Computed values

formula, space group, system, theory, remark, ω_max(Γ) [cm⁻¹]
trigonal CdScNaF6, P3, -, SevenNet-l3i5 (machine-learned potential), without LO-TO splitting, 446
monoclinic CdPbSTe, Cm, -, PET-MAD-S 1.6 (machine-learned potential), without LO-TO splitting, 224
tetragonal SnInCuTe4, I-4, -, HSE06, without LO-TO splitting, 188
hexagonal Ni5Pt, P-6m2, under biaxial strain of +0.75% in the (0001) plane, PET-OMat-S (machine-learned potential), without LO-TO splitting, 281
Cd2ThS4, Cmmm, -, r2SCAN+D3(BJ)-ATM, without LO-TO splitting, 294
trigonal Ga3InN3Sb, P3m1, -, r2SCAN, without LO-TO splitting, 694
In2SnTeO8, Cmmm, at 4 GPa, MACE-MPA-0+D3(BJ) (machine-learned potential), without LO-TO splitting, 746
Ba2H3Br, P-3m1, +4.5% shear strain between [11-20] and [1-100], AM05, without LO-TO splitting, 891